| crystal | space group | theory | remark | result | experimental value |
|---|---|---|---|---|---|
| Y3CoAg | P-1 | r2SCAN | - | elastic constant (C44) 17.6 GPa; elastic constant (C55) 14.5 GPa; elastic constant (C66) 29.6 GPa; elastic constant (C14) 3.3 GPa; elastic constant (C15) 8.5 GPa; elastic constant (C16) 4.1 GPa | - |
| FeCoNiGa intermetallic | F-43m, cubic | r2SCAN | - | absorption of a small sphere in water (400 to 700 nm) 15 μm²/μm³; absorption of a small sphere in water (700 to 1350 nm) 7.3 μm²/μm³ | - |
| Zr3NbSn2C2 | P3m1 | r2SCAN | - | interband ε2 (0.5 eV) 41; interband ε2 (0.75 eV) 30; interband ε2 (1 eV) 29; interband ε2 (1.25 eV) 21; interband ε2 (1.5 eV) 17; interband ε2 (2 eV) 16 | - |
| Sr5LaAg6 | Immm | r2SCAN | - | mean Bader charge (Sr) 1.29 e; mean Bader charge (La) 1.31 e; mean Bader charge (Ag) -1.29 e | - |
| Cs2Tl3Cl5 | C2/m | r2SCAN+rVV10 | - | mean Bader charge (Cs) 0.86 e; mean Bader charge (Tl) 0.71 e; mean Bader charge (Cl) -0.77 e | - |
| Hg3PI3 | Pm | r2SCAN+rVV10 | - | calculated least direct gap 1.13 eV; calculated band gap with spin-orbit coupling 1.01 eV | - |
| Pb2TeO5 | C2/c, monoclinic | r2SCAN | - | elastic constant (C46) 0.3 GPa | - |
| Sr2EuSbBr3 | P4/mmm | r2SCAN+rVV10 | - | electron mass (in the ab plane) 0.60 m_e; electron mass (along c) 0.28 m_e | - |
| K6HgO2 | P-31m | r2SCAN+rVV10 | - | plasma frequency 1.28 eV; rms Fermi velocity 2.69 ×10⁵ m/s; resistivity times mean free path 85.2 ×10⁻¹⁶ Ω m²; lowest plasma frequency 1.18 eV; highest plasma frequency 1.33 eV; resistivity times mean free path along best axis 79.4 ×10⁻¹⁶ Ω m² | - |
| HgBeTe2 (mercury beryllium telluride) | I-42d, tetragonal | r2SCAN+rVV10 shifted to the HSE06 gap | - | refractive index at 589 nm (across c) 3.65; refractive index at 589 nm (along c) 3.39 | - |
| K2ReH9 (potassium rhenium hydride) | P-62m, hexagonal | r2SCAN | - | elastic constant (C11) 33.3 GPa; elastic constant (C12) 15.7 GPa; elastic constant (C13) 12.0 GPa; elastic constant (C33) 30.4 GPa; elastic constant (C44) 9.9 GPa | - |
| KH2SeI | Pmma, orthorhombic | r2SCAN+rVV10 shifted to the HSE06 gap | - | refractive index at 589 nm (along a) 1.66; refractive index at 589 nm (along b) 1.77; refractive index at 589 nm (along c) 1.83 | - |
| C14H15IO4S | P-1, triclinic | r2SCAN+rVV10 | - | nearest neighbours (C–H) 1.08 Å; nearest neighbours (C–O) 1.21 Å; nearest neighbours (C–C) 1.36 Å; nearest neighbours (O–S) 1.50 Å; nearest neighbours (C–I) 2.10 Å | - |
| Zn3In2Se6 | R3 | HSE06 | - | calculated least direct gap 1.89 eV; calculated band gap with spin-orbit coupling 1.80 eV | - |
| RbSmTe2 (rubidium samarium telluride) | R-3m, rhombohedral | GW (G0W0 from r2SCAN) | 4f levels left out | calculated least direct gap 3.47 eV; quasiparticle weight at valence top 0.78; quasiparticle weight at conduction bottom 0.79; calculated band gap with spin-orbit coupling 2.32 eV; calculated least direct gap with spin-orbit coupling 3.25 eV | - |
| CdZnGe2P4 | I-4 | HSE06 | - | calculated least direct gap 1.91 eV; calculated band gap with spin-orbit coupling 1.84 eV | - |
| V5Ir4Pt intermetallic | P4/mmm, tetragonal | r2SCAN | metallic, and in good metals electrons carry most of the heat | bulk over shear modulus 2.17; longitudinal sound speed 5.49 km/s; transverse sound speed 2.93 km/s; mean sound speed 3.27 km/s; Debye temperature 407 K; minimum lattice thermal conductivity 1.1 W/(m K) | - |
| MgIrZn2 intermetallic | I4/mmm, tetragonal | r2SCAN | - | states at Fermi level with spin-orbit coupling 0.35 per eV per atom; cohesive energy with spin-orbit coupling 3.08 eV/atom | - |
| Ca3RhGa3 | C2/m | r2SCAN | - | mean Bader basin volume (Ca) 15.5 Å³; mean Bader basin volume (Rh) 26.3 Å³; mean Bader basin volume (Ga) 30.2 Å³ | - |
| Rb4PdO2 (rubidium palladium oxide) | R-3m, rhombohedral | HSE06 | - | calculated band gap 2.30 eV | - |
| Cu3O3F | P-1 | r2SCAN | - | field gradient Vzz (F) -9.33 ×10²¹ V/m²; field gradient's asymmetry (F) 0.65 | - |
| CaTiO3 | P21/c | r2SCAN shifted to the HSE06 gap | - | refractive index at 589 nm (at 12° from c) 1.99; refractive index at 589 nm (at 43° from a) 2.03; refractive index at 589 nm (along b) 2.03 | CaTiO3 (perovskite, Pnma): refractive index = 2.38 (at 589 nm, single value) |
| Cs5RbZnFeO5 | Cm, monoclinic | r2SCAN+U | - | calculated band gap 1.75 eV | - |
| Li2Ba2Pb7(P4O13)2(P2O7)2 | P-1, triclinic | r2SCAN | - | mean electron effective mass 2.90 electron masses | - |